Computed values

At the SevenNet-l3i5 (machine-learned potential) level, Zn3S2Te [P63mc] shows a lowest optical phonon at the zone centre (negative if imaginary) of 20.27 cm⁻¹.
At the r2SCAN meta-GGA level, GeO4Si [Cmmm] shows a lowest optical phonon at the zone centre (negative if imaginary) of 196.2 cm⁻¹.
At the PET-OMat-S (machine-learned potential) level, nickel titanate [Pnma] shows a lowest optical phonon at the zone centre (negative if imaginary) of -238.5 cm⁻¹.
According to SevenNet-0 (machine-learned potential), Be3HgTe7Zn3 [R3m] has a lowest optical phonon at the zone centre (negative if imaginary) of 15.69 cm⁻¹.
According to MACE-MPA-0 (machine-learned potential), Ag2Cu3Ru [P3m1] has a lowest optical phonon at the zone centre (negative if imaginary) of 42.30 cm⁻¹.
At the SevenNet-l3i5 (machine-learned potential) level, Ge10NbNi2TaTi2 [I4/mmm] shows a lowest optical phonon at the zone centre (negative if imaginary) of -82.16 cm⁻¹.
At the DFT (PBEsol) level, AgNaIn2Se4 [I-42m] shows a lowest optical phonon at the zone centre (negative if imaginary) of 33.09 cm⁻¹.
According to r2SCAN meta-GGA, Ca2LuNi7P3 [I-4m2] has a lowest optical phonon at the zone centre (negative if imaginary) of 77.73 cm⁻¹.
At the PET-OMat-S (machine-learned potential) level, GaHgMgTi [Pmmm] shows a lowest optical phonon at the zone centre (negative if imaginary) of 81.47 cm⁻¹.
According to DFT (PBEsol), Au2GaMg [Fm-3m] has a lowest optical phonon at the zone centre (negative if imaginary) of 68.51 cm⁻¹.
At the PET-OMAD-S (machine-learned potential) level, kesterite Cu2MgSe4Sn shows a lowest optical phonon at the zone centre (negative if imaginary) of 56.61 cm⁻¹.
According to HSE06+D3, arsenic trichloride [R-3] has a lowest optical phonon at the zone centre (negative if imaginary) of 29.27 cm⁻¹.